DFT results

compound  symmetry  system  method  remark  defect formation enthalpy ΔH_f [eV]
V3N2  R-3c  neutral V vacancy, 40-atom cell, V-rich  r2SCAN  -  2.14
NiCuIn3  P3m1  neutral In vacancy (next to 3 Cu, 6 In and 2 Ni), 30-atom cell, from the pure elements  r2SCAN  -  0.88
Pd2FeO6  -  Pd_Fe⁰ center in a sheet, supercell size: 36 atoms, reference: pure elements  TM  doubtful: it includes the strain energy of another functional's geometry  2.02
TiAg3Zn12  P4/mmm  neutral Zn vacancy (site 1 of 5), 32-atom cell, from the pure elements  r2SCAN  -  1.59
rhombohedral Ti2Hf3C2N3  R-3m  Ti_Hf⁰ center (next to 6 N), supercell size: 40 atoms, reference: pure elements  r²SCAN+SOC  doubtful: it includes the strain energy of another functional's geometry  0.00
ZrAuCu4  F-43m  neutral Au-on-Cu antisite, 24-atom cell, from the pure elements  MACE-MPA-0 (machine-learned potential)  -  0.04
Y8Ge5S  I-4  neutral Y vacancy (3-fold site), 28-atom cell, from the pure elements  SevenNet-l3i5 (machine-learned potential)  -  1.99
MgCd2Zn5O8  Pm  neutral O vacancy (site 3 of 8), 32-atom cell, from the pure elements  HSE06  doubtful: it includes the strain energy of another functional's geometry  1.81
monoclinic AlGa4In3N8  Pm  Al_Ga⁰ center (site 2 of 4), supercell size: 32 atoms, reference: pure elements  MACE-MPA-0 (machine-learned potential)  -  -1.65
monoclinic GaCuMg4  C2/c  Ga_Mg⁰ center (12-fold site), supercell size: 24 atoms, reference: pure elements  HSE06  doubtful: it includes the strain energy of another functional's geometry  -0.21
tetragonal NbK2FrO4  I-42m  Fr_i⁰ center, supercell size: 32 atoms, reference: pure elements  r2SCAN  -  3.47
V2Pd  Fd-3m  neutral V-on-Pd antisite, 24-atom cell, V-rich  AM05  doubtful: it includes the strain energy of another functional's geometry  0.35
monoclinic SrBaSiO4  P21/m  V_Sr⁰ center, supercell size: 28 atoms, reference: pure elements  r²SCAN+D4  -  9.34
trigonal Ga6N2P3As  P3m1  P_N⁰ center (site 1 of 2), supercell size: 36 atoms, reference: pure elements  r2SCAN  -  -1.12
orthorhombic Au3Ba2Si  Pmm2  C_i⁰ center, supercell size: 24 atoms, reference: pure elements  PBEsol  -  0.58
rhombohedral CoCr3Nb2  R-3m  Co_Nb⁰ center, supercell size: 24 atoms, reference: pure elements  r2SCAN  doubtful  0.13
orthorhombic Cd5S3Se2  Immm  V_S⁰ center (site 1 of 2), supercell size: 30 atoms, reference: pure elements  PET-OMat-S+D3(BJ) (machine-learned potential)  -  2.62
monoclinic LaKGeS4  P21  S_i⁰ center, supercell size: 28 atoms, reference: pure elements  HSE06  doubtful: it includes the strain energy of another functional's geometry  0.72
orthorhombic Ga2Os  Fddd  V_Ga⁰ center, 36-atom supercell, Ga-rich conditions  PET-OMAD-S (machine-learned potential)  -  1.53
Bi3Te2Se  P-3m1  neutral Te vacancy (site 2 of 2), 36-atom cell, from the pure elements  HSE06  doubtful: it includes the strain energy of another functional's geometry  1.77
cubic CaSr3O4  Pm-3m  V_O⁰ center (next to 2 Ca and 4 Sr), supercell size: 32 atoms, reference: pure elements  r2SCAN  -  6.85
rhombohedral In2Ir3Zr2  R-3m  V_Ir⁰ center (11-fold site), supercell size: 28 atoms, reference: pure elements  vdW-DF3-opt1  doubtful: it includes the strain energy of another functional's geometry  2.12
ZrNiAuAl  P-6m2  neutral Au vacancy, 32-atom cell, from the pure elements  OFR2  doubtful: it includes the strain energy of another functional's geometry  2.20
tetragonal MnCuYGe2  I-4m2  Ge_Cu⁰ center, supercell size: 25 atoms, reference: pure elements  r²SCAN+rVV10  doubtful: it includes the strain energy of another functional's geometry  1.06